When PbGeBr4 [C2] is calculated with r2SCAN+rVV10, the min. NN distance for Pb is 3.003 Å. We ran PET-OMat-S (machine-learned potential) on ErPdAs2 [P4/nmm] (on the lattice of UPdAs2) and found that its Voigt–Reuss–Hill shear modulus is 43.05 GPa, its Young's modulus E in the Hill approximation is 113.0 GPa, its C11 is 150.1 GPa, its C12 is 76.20 GPa, its C13 is 81.45 GPa and its C33 is 129.7 GPa. When Cs2NbI6 [Fm-3m] (-1.2% equibiaxial strain in (110)) is calculated with r2SCAN meta-GGA, the atomic volume is 43.3 Å3/atom. When Ga2Al3As4Sb [Imm2] is calculated with DFT (PBEsol), the directional harmonic mean hole mass ⟨1/m_h*⟩⁻¹ is 0.159 mₑ, the Voigt–Reuss–Hill shear modulus is 37.73 GPa, the Young's modulus E in the Hill approximation is 95.21 GPa, the ν_H is 0.262 and the H_V (empirical estimate) is 5.697 GPa.